DFT results

When monoclinic NbSbO<sub>5</sub> (#9) is calculated with r2SCAN meta-GGA, the V/N is 11.8 A^3/atom. We ran r2SCAN meta-GGA on hexagonal NaPd<sub>3</sub>Si<sub>2</sub> (#191) and found that its V/N is 16.8 A^3/atom. We ran HSE06 hybrid DFT on triclinic La<sub>5</sub>Sc<sub>3</sub>O<sub>12</sub> (#2) and found that its V/N is 14.3 A^3/atom. We ran r²SCANh on tetragonal Li<sub>4</sub>Mg<sub>2</sub>GeSe<sub>2</sub> (#119) and found that its V/N is 19.5 A^3/atom. We ran r2SCAN meta-GGA on tetragonal Mn<sub>2</sub>CoAlC (#123) and found that its V/N is 11.7 A^3/atom. We ran r²SCAN+rVV10 on monoclinic InGa<sub>5</sub>Se<sub>4</sub>S<sub>2</sub> (#8) and found that its V/N is 24.5 A^3/atom. We ran r2SCAN meta-GGA on orthorhombic Ti<sub>2</sub>(CN<sub>2</sub>)N<sub>2</sub> (#71) and found that its V/N is 12.4 A^3/atom. When orthorhombic Ti<sub>2</sub>AlSi<sub>3</sub> (#38) is calculated with r2SCAN meta-GGA, the V/N is 14.5 A^3/atom. We ran r2SCAN meta-GGA on orthorhombic Nb<sub>4</sub>SiC<sub>2</sub> (#63) and found that its V/N is 13.6 A^3/atom. We ran r²SCAN+rVV10 on tetragonal Ac<sub>3</sub>GeTe<sub>2</sub>I (#98) and found that its V/N is 41.5 A^3/atom. We ran HSE06 hybrid DFT on trigonal LiCuZnTe<sub>2</sub> (#156) and found that its V/N is 23.3 A^3/atom. We ran r2SCAN meta-GGA on rhombohedral Mn<sub>13</sub>Pt<sub>6</sub>Sb<sub>13</sub> (#146) and found that its V/N is 21.5 A^3/atom. We ran r2SCAN meta-GGA on tetragonal CsSc<sub>3</sub>Ru<sub>2</sub>Sn (#139) and found that its V/N is 29.8 A^3/atom. We ran r2SCAN meta-GGA on orthorhombic NiIr (#62) and found that its V/N is 12.6 A^3/atom. When trigonal ZrTiBCAs (#164) is calculated with r2SCAN meta-GGA, the V/N is 14.5 A^3/atom. We ran r2SCAN meta-GGA on orthorhombic RbCu<sub>2</sub>I<sub>3</sub> (#63) and found that its V/N is 34.7 A^3/atom.